Calculated properties

orthorhombic barium orthostannate (space group Pbam)
functional: r2SCAN+rVV10
formation energy per atom: -2.54 eV atom⁻¹

rhombohedral In3Al4Sb7 (space group R3m)
functional: PET-OMat-S (machine-learned potential)
mean atomic volume: 32.8 Å^3/atom

CuNb2S5O (space group P1), +1.5% uniaxial strain along [010]
functional: HSE12s
electronic DOS in a window of about ±0.2 eV centered on the Fermi energy: 0.205 states/eV per atom
strain energy per atom: 0.756 meV per atom
uniaxial tensile stress (negative in compression): 0.785 GPa

monoclinic BaPb2V6O18 (space group C2)
functional: r2SCAN
mean atomic volume: 15.1 Å^3/atom

monoclinic ordered Cd0.4Hg0.4Zn0.2Se (space group Cm), +1.5% biaxial strain in the (001) plane, other dimensions held
functional: r2SCAN
average distance from each atom to its closest neighbor: 2.604 angstrom
shortest Cd nearest-neighbour distance: 2.670 angstrom
maximum distance from Cd to its first-shell neighbors: 2.694 angstrom

LiCuSe (space group P-6m2)
functional: SevenNet-l3i5 (machine-learned potential)
elastic stiffness c11: 63.14 GPa
elastic stiffness c12: 182.5 GPa
elastic stiffness c13: 9.88 GPa
elastic stiffness c33: 47.66 GPa
elastic stiffness c44: -1.12 GPa

tetragonal YAgNiGe2 (space group I-4m2)
functional: PBEsol
K_0: 115 GPa

tetragonal Cs2SrF4 (space group I4/mmm), at 2 GPa
functional: PET-MAD-S 1.6 (machine-learned potential)
mean atomic volume: 22.8 Å^3/atom

trigonal HfTi2S6 (space group P-31m), on the lattice of HfNb2S6
functional: r2SCAN+D3(BJ)
calculated band gap: 0.39 eV

rhombohedral ordered Sn0.5Ge0.5S0.5Se0.5 (space group R3m), +4.5% biaxial strain in the (0001) plane, other dimensions held
functional: PBEsol
remark: doubtful: it relaxed to a cell whose proportions differ from the given one's by over 8%
strain energy per atom: 33.41 meV per atom
mean in-plane stress (negative in compression): 4.887 GPa

hexagonal Ti3Ir2Ga3 (space group P-62m)
functional: PBEsol
intrinsic resistivity at 300 K: 78.6 uOhm cm

tetragonal Sc5Ni3 (space group P4/mmm)
functional: HSE06
calculated band gap: 0.00 eV